Computed values

O-deficient site (V_O) with added F close to the a-HfO₂/a-InGaZnO₄ interface, 0.8 Å into the a-InGaZnO₄ from interface 1 by r2SCAN (remark: one site in one model; a nearby site is lower; a lower state of another sort isn't counted; includes a wider rearrangement of the stack; a lower structure may be missing; not checked against measurements) => binding energy E_b referenced to an isolated F atom, positive for a bound state, for the Fermi level at the valence band maximum of amorphous InGaZnO₄ 2.59 eV, energy gain on capture of a free F atom (positive if bound), Fermi level at the centre of the a-InGaZnO₄ gap 3.34 eV, E_b(F) at E_F = E_C of a-InGaZnO₄ (vs. free F atom, E_b > 0 means bound) 4.10 eV